## aqueous conversion of [Ge(H3SiO4)2(OH)4]²⁻ (octahedral, singlet, ligand bound by 2 O, protonated at O ×6) to [Ge(H2SiO4)(H3SiO4)(OH)3]²⁻ (trigonal bipyramidal, singlet, ligand bound by 2 O, protonated at O ×5), balanced by liquid water; ligand, in any protonation state: silicate
r2SCAN-D4/SMD//B3LYP-D4 with no outer waters results
remark: not checked against measurements
standard Gibbs energy change at 25 °C: 0.5 kJ mol⁻¹

## aqueous conversion of [Hg(C3H2O4)2(H2O)2]²⁻ (trigonal bipyramidal, singlet, ligand bound by 3 carboxyl O) to [Hg(C3H2O4)2(H2O)2]²⁻ (square pyramidal, singlet, ligand bound by 3 carboxyl O), ligand, in any protonation state: malonate
ωB97M-V/SMD//B3LYP-D4 with 12 explicit outer waters and a learned potential's vibrations results
remark: not checked against measurements; unsure by about 10 kJ/mol
standard Gibbs energy change at 25 °C: 5.0 kJ mol⁻¹

## the aqueous conversion of [Co(C5H7O2)2(H2O)2] (octahedral, quartet, ligand bound by 4 carbonyl O) to [Co(C5H7O2)2(H2O)] (trigonal bipyramidal, quartet, ligand bound by 4 carbonyl O), balanced by liquid water; ligand, in any protonation state: acetylacetonate
r2SCAN-D4/SMD//B3LYP-D4 with no outer waters results
remark: not checked against measurements
standard Gibbs energy change at 25 °C: 13.5 kJ mol⁻¹

## the aqueous conversion of [MoO(HPO4)(H2O)4] (distorted octahedral, singlet, ligand bound by 1 phosphoryl O, protonated at phosphoryl O) to [Mo(HPO4)(OH)2(H2O)3] (octahedral, triplet, ligand bound by 1 phosphoryl O, protonated at phosphoryl O), balanced by liquid water; ligand, in any protonation state: phosphate
ωB97M-V/SMD//B3LYP-D4 with no outer waters results
remark: not checked against measurements
standard Gibbs energy change at 25 °C: 0.1 kJ mol⁻¹

## aqueous conversion of [Cr(C2H7O7P2)(H2O)5]²⁺ (octahedral, quartet, ligand bound by 1 phosphoryl O, protonated at alcohol O and phosphoryl O ×3) to [Cr(C2H7O7P2)(H2O)4]²⁺ (octahedral, quartet, ligand bound by 2 phosphoryl O, protonated at alcohol O and phosphoryl O ×3), balanced by liquid water; ligand, in any protonation state: 1-hydroxyethane-1,1-diphosphonate
ωB97M-V/SMD//B3LYP-D4 with 12 explicit outer waters and a learned potential's vibrations results
remark: not checked against measurements; unsure by about 10 kJ/mol
standard Gibbs energy change at 25 °C: 6.0 kJ mol⁻¹

## the aqueous conversion of [Cd(C2H3O2)(OH)(H2O)3] (octahedral, singlet, ligand bound by 2 carboxyl O) to [Cd(C2H3O2)(OH)(H2O)2] (trigonal bipyramidal, singlet, ligand bound by 2 carboxyl O), balanced by liquid water; ligand, in any protonation state: acetate
ωB97M-V/SMD//B3LYP-D4 with 12 explicit outer waters and a learned potential's vibrations results
remark: not checked against measurements; unsure by about 10 kJ/mol
standard Gibbs energy change at 25 °C: 3.0 kJ mol⁻¹

## aqueous conversion of [SiO(C6H5O)(OH)2]⁻ (tetrahedral, singlet, ligand bound by 1 phenolic O) to [Si(C6H5O)(OH)4]⁻ (trigonal bipyramidal, singlet, ligand bound by 1 phenolic O), balanced by liquid water; ligand, in any protonation state: phenolate
PBE0-D3(BJ)/SMD//B3LYP-D4 with no outer waters results
remark: not checked against measurements
standard Gibbs energy change at 25 °C: 2.6 kJ mol⁻¹

## aqueous conversion of [Sn(HSO4)(H2O)4]⁺ (roughly square pyramidal, singlet, ligand bound by 1 sulfuryl O, protonated at sulfuryl O) to [Sn(HSO4)(H2O)3]⁺ (seesaw, singlet, ligand bound by 1 sulfuryl O, protonated at sulfuryl O), balanced by liquid water; ligand, in any protonation state: sulfate
ωB97M-V/SMD//B3LYP-D4 with no outer waters results
remark: not checked against measurements
standard Gibbs energy change at 25 °C: -8.1 kJ mol⁻¹

## aqueous conversion of [Ba(OH)(H2O)7]⁺ (dodecahedral, singlet) to [Ba(OH)(H2O)5]⁺ (octahedral, singlet), balanced by liquid water
PBE0-D3(BJ)/SMD//B3LYP-D4 with no outer waters results
remark: not checked against measurements
standard Gibbs energy change at 25 °C: 10.6 kJ mol⁻¹

## aqueous conversion of [Ni(HO2)(H2O)5]²⁺ (octahedral, quartet, ligand bound by 1 O, protonated at O) to [Ni(HO2)(H2O)5]²⁺ (octahedral, doublet, ligand bound by 1 O, protonated at O), ligand, in any protonation state: peroxide
ωB97M-V/SMD//B3LYP-D4 with 12 explicit outer waters and a learned potential's vibrations results
remark: not checked against measurements; unsure by about 10 kJ/mol; a ligand is largely a radical, so the oxidation state is only formal
standard Gibbs energy change at 25 °C: 19.0 kJ mol⁻¹

## the aqueous conversion of [Cr(C6H4O2)(OH)(H2O)3] (octahedral, quartet, ligand bound by 2 phenolic O) to [Cr(C6H5O2)(OH)2(H2O)3] (octahedral, quartet, ligand bound by 1 phenolic O, protonated at phenolic O), balanced by liquid water; ligand, in any protonation state: catecholate
ωB97M-V/SMD//B3LYP-D4 with no outer waters results
remark: not checked against measurements
standard Gibbs energy change at 25 °C: 26.7 kJ mol⁻¹